At the GGA-PBEsol level, Sb substituting for Ge (site 1 of 4) in Ge4Si5C3 (P3m1) (1 in 12) shows a ΔE$_{sub}$ of 0.86 eV.
At the rMS-RPBEl level, Li$_\text{Ga}$ in Nb$_2$GaC MAX phase (1 out of 8) (remark: doubtful: it includes the strain energy of another functional's geometry) shows a ΔE$_{sub}$ of 1.57 eV.
At the GGA-PBEsol level, As$_\text{Te}$ (site 1 of 2) in Ge$_6$S$_3$SeTe$_2$ (No. 1) (1 out of 4) shows a ΔE$_{sub}$ of 0.27 eV.
At the PET-OMAD-S (machine-learned potential) level, Sc$_\text{Hf}$ in Hf$_2$Si (No. 140) (1 out of 16) shows a ΔE$_{sub}$ of 0.24 eV.
According to r²SCAN+D3(BJ), Sn$_\text{Sb}$ in BiSbAs$_2$ (No. 160) (1 out of 7) has a ΔE$_{sub}$ of -0.27 eV.
At the GGA-PBEsol level, Hg$_\text{Tl}$ in RbTlI$_2$ (No. 160) (1 out of 7) shows a ΔE$_{sub}$ of 1.56 eV.
According to HSE, Se$_\text{Sb}$ (site 4 of 4) in ordered In$_{0.625}$Al$_{0.375}$As$_{0.5}$Sb$_{0.5}$ (No. 160) (1 out of 12) (remark: doubtful: it includes the strain energy of another functional's geometry) has a ΔE$_{sub}$ of 0.03 eV.
According to HSE, Cl$_\text{Te}$ in ordered Cd$_{0.75}$Zn$_{0.25}$Se$_{0.75}$Te$_{0.25}$ (No. 160) (1 out of 4) (remark: doubtful: it includes the strain energy of another functional's geometry) has a ΔE$_{sub}$ of 0.53 eV.
At the WC level, Cd$_\text{Al}$ in AlSnO$_3$ (No. 162) (1 out of 6) (remark: doubtful: it includes the strain energy of another functional's geometry) shows a ΔE$_{sub}$ of 7.68 eV.
According to GGA-PBEsol, Se substituting for Cl (next to 1 Au) in Cs2CuAuCl6 (I4/mmm) (1 in 18) has a ΔE$_{sub}$ of 2.00 eV.
According to MACE-MPA-0 (machine-learned potential), Sb$_\text{Se}$ (site 2 of 4) in ordered TaW$_{0.5}$Mo$_{0.5}$Se$_4$ (No. 187) (1 out of 32) (remark: doubtful: it includes the strain energy of another functional's geometry) has a ΔE$_{sub}$ of 1.66 eV.
According to r²SCAN, As substituting for Si (site 2 of 3) in Y2Ir3AuSi4 (C222) (1 in 12) (remark: doubtful: it includes the strain energy of another functional's geometry) has a ΔE$_{sub}$ of 0.67 eV.
At the GGA-PBEsol level, Au$_\text{Pd}$ (site 2 of 2) in NaPd$_3$Ge$_2$ (No. 74) (1 out of 18) shows a ΔE$_{sub}$ of 0.85 eV.
According to MACE-MPA-0 (machine-learned potential), Al$_\text{Zn}$ in PbZn$_3$S$_4$ (No. 215) (1 out of 12) has a ΔE$_{sub}$ of -0.13 eV.
At the r²SCAN+D3(BJ)-ATM level, Mg$_\text{Hg}$ in HgZn$_2$S$_2$Se (No. 156) (1 out of 4) shows a ΔE$_{sub}$ of -2.97 eV.
According to GGA-PBEsol, Rh substituting for Ru in Y5Ru2O12 (C2/m) (1 in 4) has a ΔE$_{sub}$ of 0.85 eV.
According to PET-MAD-S 1.6 (machine-learned potential), Se substituting for Te (next to 2 Hg and 2 Mg) in MgHg2Te3 (Cm) (1 in 18) has a ΔE$_{sub}$ of -0.33 eV.
At the TPSS level, In substituting for Ga (next to 2 As and 2 P) in Ga5P2As2Sb (C2) (1 in 15) (remark: doubtful: it includes the strain energy of another functional's geometry) shows a ΔE$_{sub}$ of 0.38 eV.
According to HSE, Ge$_\text{Al}$ in B2 CoAl (No. 221) (1 out of 16) has a ΔE$_{sub}$ of 1.49 eV.
At the MS-PBEl level, Lu$_\text{Pt}$ in Pt (No. 139) (1 out of 36) (remark: doubtful: it includes the strain energy of another functional's geometry) shows a ΔE$_{sub}$ of -3.66 eV.
At the r²SCAN level, Cl$_\text{Se}$ in Sc$_4$As$_3$Se (No. 221) (1 out of 4) shows a ΔE$_{sub}$ of 0.75 eV.
At the PET-OMat-S (machine-learned potential) level, Zn$_\text{Mn}$ in MnFe$_2$Al (No. 225) (1 out of 8) (remark: not the ground state) shows a ΔE$_{sub}$ of 0.68 eV.
According to HSE, Zn substituting for Fe in WFeCo2 (P4/mmm) (1 in 8) has a ΔE$_{sub}$ of -0.32 eV.
At the r²SCAN level, Co$_\text{Ir}$ in TiIrCuAl (No. 216) (1 out of 8) shows a ΔE$_{sub}$ of 1.43 eV.